Calculated properties

Within PBE0-D3(BJ)//ωB97X-D3(BJ), gaseous B(NH3) (name: ammineboron) (remark: not checked against measurements; the neutral has a lower form) is found to have an IE_v of 6.17 eV, an adiabatic ionization energy (AIE) of 6.09 eV and an electron affinity (adiabatic, anion in loosely held pieces) of 3.45 eV.
Within PBE0-D3(BJ)//ωB97X-D3(BJ), gaseous PtOF2 (name: difluorooxoplatinum) (remark: not checked against measurements) is found to have an IE_v of 11.47 eV, an adiabatic ionization energy (AIE) of 10.86 eV, a vertical electron affinity (VEA) of 3.21 eV, an AEA of 3.72 eV and a VDE of the anion of 4.06 eV.
Within B2GP-PLYP-D3(BJ)//ωB97X-D3(BJ), gaseous WF6 (name: tungsten hexafluoride) (remark: not checked against measurements; an electronic state is unsure) is found to have an IE_v of 15.84 eV.
Within CCSD(T)//ωB97X-D3(BJ), gaseous AlH(NCO) (name: hydrido(isocyanato)aluminium) (remark: not checked against measurements) is found to have an IE_v of 8.14 eV, an adiabatic ionization energy (AIE) of 7.28 eV, a vertical electron affinity (VEA) of 1.27 eV, an AEA of 1.70 eV and a VDE of the anion of 2.07 eV.
gaseous Te(NHMe)2 (name: bis(methylamido)tellurium) was studied in ωB97M-V//ωB97X-D3(BJ) (remark: not checked against measurements), where its IE_v equals 8.10 eV, its adiabatic ionization energy (AIE) equals 7.43 eV, its AEA equals 0.19 eV and its VDE of the anion equals 1.61 eV.
gaseous AlMe2(OSiH3) (name: dimethyl(siloxo)aluminium) was studied in B2GP-PLYP-D3(BJ)//ωB97X-D3(BJ) (remark: not checked against measurements), where its IE_v equals 9.90 eV, its adiabatic ionization energy (AIE) equals 9.11 eV, its AEA equals 0.07 eV and its VDE of the anion equals 0.97 eV.
Within ωB97M-V//ωB97X-D3(BJ), gaseous SiH2(py) (name: dihydrido(pyridine)silicon) (remark: not checked against measurements) is found to have an IE_v of 6.98 eV, an adiabatic ionization energy (AIE) of 6.45 eV, a vertical electron affinity (VEA) of 0.39 eV, an AEA of 0.79 eV and a VDE of the anion of 1.03 eV.
Within r2SCAN-D4//ωB97X-D3(BJ), gaseous AlMeCl2 (name: dichloro(methyl)aluminium) (remark: this method's mean absolute error is over its lab check's limit) is found to have an IE_v of 10.67 eV.
Within B2GP-PLYP-D3(BJ)//ωB97X-D3(BJ), gaseous C2H4 (name: ethylene) is found to have an IE_v of 10.54 eV and an adiabatic ionization energy (AIE) of 10.28 eV.
Within PBE0-D3(BJ)//ωB97X-D3(BJ), gaseous In(CH2tBu)Cl2 (name: dichloro(neopentyl)indium) (remark: not checked against measurements) is found to have an IE_v of 9.73 eV, a vertical electron affinity (VEA) of 0.24 eV, an AEA of 1.57 eV and a VDE of the anion of 2.53 eV.
Within r2SCAN-D4//ωB97X-D3(BJ), gaseous MgF(NH2) (name: amidofluoromagnesium) (remark: not checked against measurements) is found to have an IE_v of 9.10 eV, an adiabatic ionization energy (AIE) of 8.82 eV, a vertical electron affinity (VEA) of 0.21 eV, an AEA of 0.55 eV and a VDE of the anion of 1.11 eV.
Within CCSD(T)//ωB97X-D3(BJ), gaseous AlH2F (name: fluorodihydridoaluminium) is found to have an IE_v of 11.77 eV and an adiabatic ionization energy (AIE) of 11.05 eV.